compound	space group	system	theory	result
BeHg6Te7	R3	substitutional Zn on the Hg site (site 1 of 2), 1 in 12	evGW0@r2SCAN	calculated largest energy gap near the Fermi level 0.407 eV; calculated HOMO-LUMO gap 0.407 eV
Cs4Ca4AsPSb2	I4mm	-	DFT (PBEsol)	V/N 38.3 A^3/atom